AlPS2Se2 (P1) by B1WC → calculated energy band gap 2.8 eV
ZrPd2Au (Fmmm) by rev-vdW-DF2 → cell volume per atom 17 A^3/atom